1. O6 Sr1 Ta2 in P-31m, spin-restricted: r2SCAN meta-GGA formation energy per atom -3.26 eV per atom
2. Br2 Cl1 K1 in P4/nmm: r2SCAN meta-GGA formation energy per atom -1.12 eV per atom